HSE06 predicts that nickel on the iron site (next to 3 Fe and 5 Si) in Fe11Si5 (Pm-3m, cubic) (1 of 22 replaced) has a N(E) within ~0.4 eV of E_F of 0.372 states/eV per atom, a spin polarization near E_F of -32.22 %, a total magnetic moment per cell of 47.95 μ_B and a highest spin magnetic moment among all atomic sites of 2.966 μ_B.
GW (G₀W₀@r²SCAN) predicts that β-potassium silyl has a theoretical maximum bandgap in the neighbourhood of the Fermi energy of 4.373 eV and a theoretical ε(lowest unoccupied) − ε(highest occupied) of 4.373 eV.
rVV10 predicts that an isolated sheet of WMoSSe3 (P21/m, monoclinic) (4 monolayers) has a direction-averaged hole mass m_h (harmonic mean) of 0.846 m₀.
r2SCAN predicts that nickel on the palladium site (site 2 of 2) in MnFe2Co4Pd2 (P3m1, trigonal) (with 25% nickel) has a N(E) within ~0.4 eV of E_F of 0.750 states/eV per atom, a spin polarization near E_F of -61.49 %, a total magnetic moment per cell of 35.45 μ_B and a highest spin magnetic moment among all atomic sites of 3.532 μ_B.